Calculated properties

DFT-r2SCAN gives BHf4N2 in R-3m (face: (1 0 7)) an area fraction of {107} facets in the Wulff shape of 90 %.